clean W(110), butanal adsorbed, 1.13 nm² surface unit cell
functional: transition-state theory on rev-vdW-DF2//r²SCAN+rVV10
remark: this method missed its lab check on desorption
Arrhenius activation energy of molecular desorption at 250 °C: 2.34 eV
log10 of the rate coefficient for molecular desorption in s⁻¹ at 150 °C: -9.1
log10 of the rate coefficient for molecular desorption in s⁻¹ at 250 °C: -3.8
log10 of the rate coefficient for molecular desorption in s⁻¹ at 350 °C: -0.2
log10 of the rate coefficient for molecular desorption in s⁻¹ at 450 °C: 2.4